| Crystal | Symmetry | System | Method | Cell parameter a [angstrom] | Unit-cell parameter c [angstrom] | ρ_calc [g/cm³] | Mean NN distance [angstrom] | Shortest bond length from S to its first coordination sphere [angstrom] | Longest S–neighbour distance in the first coordination sphere [angstrom] |
|---|---|---|---|---|---|---|---|---|---|
| Hg3CdS2Te2 | P4/mmm | at 1.5 GPa | PBE | 4.134 | 11.68 | 8.598 | 2.850 | 2.753 | 3.088 |